First-principles data

optB86b-vdW on r2SCAN geometries predicts that zinc diffusion by exchange with a vacancy in TiC (space group Fm-3m) (substitutional on the C site, paired with V_C) (remark: the same calculation in r2SCAN missed its lab check) has an activation energy of diffusion at a fixed vacancy concentration of 2.76 eV. r2SCAN meta-GGA gives a Ga atom (bonded to 5 O; 3.20 Å from the defect) at interstitial H (charge +1; as a hydroxyl; nearest metals In at 2.4 Å, Ga at 2.6 Å, In at 2.7 Å, In at 2.9 Å and Ga at 3.2 Å) in amorphous indium gallium oxide with an atomic In:Ga ratio of 3:1 (remark: not checked against measurements; a learned potential made the glass; without the cell's charged background, about 0.2 eV higher per unit of positive charge; with the core hole its sign may differ) an initial-state Ga 1s binding-energy shift (relative to its element's mean in the defect-free film) of 0.01 eV and an initial-state Ga 1s binding-energy shift (relative to the same atom without the defect) of 0.10 eV. r2SCAN ΔSCF gives Sb on Si's site next to Se on Si's site in diamond cubic Si (space group Fd-3m) (charge +1, atom: Se with 3 Si at 2.40 Å, part of the defect) (remark: such values missed their lab check, which had only other elements; one k-point can split like atoms by about 0.3 eV) an initial-state part of the Se 3d shift (relative to Se on Si's site at charge 0) of -0.09 eV. LAK with a full core hole on r2SCAN geometries predicts that an O atom (neighbours Ga at 1.80 Å (which has 4 O), Ga at 1.88 Å (5 O), Zn at 1.92 Å (5 O)) in amorphous InGaZnO4 (defect-free, quenched sample 1, 1 eV broadening, energy scale calibrated to ZnO's measured peak) (remark: such values missed their lab check; a learned potential made the glass) has an onset of the O K-edge absorption (where the cross-section reaches 0.25 Mb) of 532.53 eV, a centroid of the O K-edge absorption (over 528 to 548 eV) of 538.92 eV, a peak energy of the O K-edge absorption (1st of 4 peaks) of 534.6 eV, a peak energy of the O K-edge absorption (2nd of 4 peaks) of 537.7 eV, a peak energy of the O K-edge absorption (3rd of 4 peaks) of 540.1 eV and a peak energy of the O K-edge absorption (4th of 4 peaks) of 543.8 eV.